bare Si0.5Ge0.5(100), with buckled dimers (p(2×2)), surface Si atom (bonded to 2 Si and Ge, and to C of the adsorbate; 0.6 Å below the adsorbate-free surface's top heavy atom) beside intact adsorbed Ru(EtCp)2, coverage 0.82 per nm²
functional: r2SCAN+rVV10
remark: one random arrangement of the alloy; partly dissociated, with a bond stretched by over 18%
shortest bond length Si-Si: 2.35 Å
longest bond length Si-Si: 2.38 Å
bond length Si-Ge: 2.44 Å
bond length Si-C (to the adsorbate): 1.94 Å